Calculated properties

tetragonal ScFeSi (space group No. 129), Fe-site Cu, substitution level 1/8 by optPBE-vdW (remark: doubtful: it includes the strain energy of another functional's geometry) → energy of substitution 0.5 eV
monoclinic InGa5PAs5 (space group No. 6), Ga-site Al (site 4 of 5), substitution level 1/10 by HSE06 → energy of substitution -0.3 eV
monoclinic InGa2Al5P8 (space group No. 6), Al-site Zn (site 3 of 5), substitution level 1/10 by AM05 (remark: doubtful: it includes the strain energy of another functional's geometry) → energy of substitution 1.4 eV
tetragonal Y4Ag3Zn (space group No. 123), Zn-site Au, substitution level 1/4 by HSE06 → energy of substitution -1.0 eV
monoclinic Y6RhZn (space group No. 12), Zn-site Ag, substitution level 1/4 by r²SCAN → energy of substitution 0.2 eV
1T-niobium ditelluride, Nb-site Ti, substitution level 1/9 by rVV10 → energy of substitution -1.0 eV
monoclinic Sr2CaNi7B2 (space group No. 12), Ni-site Cu (6-fold site), substitution level 1/21 by HSE06 (remark: doubtful: it includes the strain energy of another functional's geometry) → energy of substitution 0.0 eV
rhombohedral Ti4VC2N3 (space group No. 160), Ti-site Pb (site 1 of 4), substitution level 1/16 by SCAN+rVV10 (remark: doubtful: it includes the strain energy of another functional's geometry) → energy of substitution 9.8 eV
orthorhombic ScPt2Ga7 (space group No. 69), Ga-site Sn (12-fold site), substitution level 1/21 by PET-OMat-S (machine-learned potential) → energy of substitution 0.4 eV
TiSi3C4 (space group Amm2), Nb substituting for Ti, 1 in 6 by SevenNet-0 (machine-learned potential) → energy of substitution 0.8 eV
In3AlSe6 (space group Cm), P substituting for Se (site 2 of 6), 1 in 18 by rVV10 → energy of substitution 2.0 eV
titanite-type CaGe2O5 (space group No. 15), Ge-site Ta (6-fold site), substitution level 1/8 by r2SCAN+D3(BJ) → energy of substitution -2.4 eV